Simulation summary

WP2 (space group C2/m), (100) surface, 7.4 Å film; PBEsol; work function 4.74 eV
CoAgAl2 (space group P4/mmm), (110) surface, 8.1 Å film; vdW-DF-C09; work function 4.62 eV